| Crystal | Symmetry | System | Method | Remark | Result |
|---|---|---|---|---|---|
| NaCl-type LiH | - | Cr substitutional on Li (Cr_Li) | DD-RSH-CAM | - | transition level above valence band (+2/0) 3.02 eV; transition level below conduction band (+2/0) 2.07 eV |
| 6H-perovskite Ba₃CaSb₂O₉(010) slab | - | terminated by Ba₂O₂ (out of Ba₂Sb₂O₂), with 2 O, 2 Sb (out of Ba₂Sb₂O₂) and 4 O beneath | r²SCAN | - | filled surface states above valence top 0.58 eV; empty surface states below conduction bottom 0.48 eV; tensile surface stress averaged over directions 0.9 N/m |
| Zr3NiIr2GaAl2 | Amm2 | (131) surface, ending in NiAl over Zr | r²SCAN | - | work function 4.26 eV |
| CsNO₂ | P3₁21, No. 152 | C substitutional on O (C_O), host decomposition products as atomic reservoirs | r2SCAN with HSE06 band edges | further charges may be stable | formation energy with Fermi level at valence band top (charge 0) 6.44 eV |
| NiSb₂F₈(001) slab | C2/c, No. 15 | F-terminated, with F beneath, from the bulk band edges | HSE | - | electron affinity 2.87 eV |
| KZn₂(BO₃)Cl₂ | R32, No. 155 | Li substitutional on Zn (Li_Zn), at the chemical potential limit most favorable to the defect | r2SCAN with HSE06 band edges | further charges may be stable | formation energy with Fermi level at valence band top (charge 0) 1.56 eV; formation energy with Fermi level at valence band top (charge -1) 3.27 eV |
| LiNbO3-type MgTiO₃ | R3c, No. 161 | Gd substitutional on Mg (Gd_Mg) | r2SCAN with HSE06 band edges | further charges may be stable | zero phonon line (hole capture at charge 0) 4.44 eV; relaxation energy (hole capture at charge 0) 0.82 eV; mean phonon energy (hole capture at charge 0) 84 meV; lower bound on the Huang Rhys factor (hole capture at charge 0) 9.8; classical barrier to nonradiative capture (hole capture at charge 0) 3.98 eV; emission peak if radiative (hole capture at charge 0) 3.62 eV |
| Cu₀.₃₇₅Ag₀.₆₂₅AlTe₂ | I4̄2d, No. 122 | random solid solution | r2SCAN+rVV10 | - | volume 29.0 Å³ per atom |
| Na3CoO3 | P-1 | (001) surface, ending in Na over O | r2SCAN+U | - | filled surface states above valence top 0.16 eV; tensile surface stress averaged over directions -0.1 N/m |
| monoclinic ZrO₂ | P2₁/c, No. 14 | vacancy–H defect pair (V_Zr–Hᵢ) | HSE | the host may rearrange around v_Zr–H_i(0) | metastable transition level above valence band (0/-1) 1.77 eV; metastable transition level below conduction band (0/-1) 3.43 eV |
| Ti₅NbO₁₂ | C2/m, No. 12 | - | r²SCAN | - | magnetisation 0.057 T; spin polarisation at Fermi level 75 % |
| NdP₅(010) slab | P2₁/m, No. 11 | terminated by half a plane of NdP, with P beneath, from the bulk band edges | HSE | 4f levels left out | ionization energy 4.78 eV |
| SrNb₀.₂₅Ge₀.₇₅O₃ | Pm3̄m, No. 221 | random solid solution | HSE | - | theoretical band gap 1.33 eV |
| Mg₂Si₂As₃P | C2, No. 5 | vacancy on the Si sublattice (V_Si) | r2SCAN with HSE06 band edges | further charges may be stable | emission width at 300 K (electron capture at charge +1) 0.44 eV |
| CaAs₂O₆ | P3̄1m, No. 162 | La substitutional on Ca (La_Ca), at the chemical potential limit most favorable to the defect | r2SCAN with HSE06 band edges | - | formation energy with Fermi level at valence band top (charge +1) -2.91 eV; formation energy with Fermi level at valence band top (charge -1) 7.52 eV |
| EuPt₄In(110) slab | F4̄3m, No. 216 | terminated by half a plane of Pt, with EuPt₂In beneath | r²SCAN | - | work function 4.04 eV |